First-principles data

* yttrium palladium germanide (YPd<sub>7</sub>Ge<sub>2</sub>) (I4/mmm, #139): r²SCAN bulk modulus 147 GPa
* copper palladium telluride (CuPd<sub>5</sub>Te<sub>8</sub>) (F-43m, #216): r2SCAN+rVV10 bulk modulus 81 GPa
* HfCu6Al (Pmm2): r²SCAN bulk modulus 151 GPa
* Zr2Ti3Ir (R-3m): r²SCAN bulk modulus 142 GPa
* barium antimonide (Ba<sub>2</sub>Sb<sub>3</sub>) (P2<sub>1</sub>/c, #14): r2SCAN+rVV10 bulk modulus 32 GPa
* barium yttrium tin oxide (Ba<sub>3</sub>YSn<sub>2</sub>O<sub>9</sub>) (P-3m1, #164): r²SCAN bulk modulus 138 GPa
* intermetallic Mg<sub>2</sub>Pd<sub>3</sub>In<sub>2</sub> (R-3m, #166): r²SCAN bulk modulus 96 GPa
* C<sub>34</sub>H<sub>28</sub>CaN<sub>2</sub>O<sub>8</sub>P<sub>2</sub> (C2, #5): r2SCAN+rVV10 bulk modulus 15 GPa
* lanthanum palladium antimonide (LaPd<sub>4</sub>Sb<sub>2</sub>) (P4<sub>2</sub>/mnm, #136): r²SCAN bulk modulus 120 GPa
* intermetallic Mg<sub>2</sub>PdPt<sub>5</sub> (Pbam, #55): r²SCAN bulk modulus 193 GPa
* Ba<sub>3</sub>GeS<sub>5</sub> (I4/mcm, #140): r2SCAN+rVV10 bulk modulus 44 GPa
* Te2Se (R3m): r2SCAN+rVV10 bulk modulus 28 GPa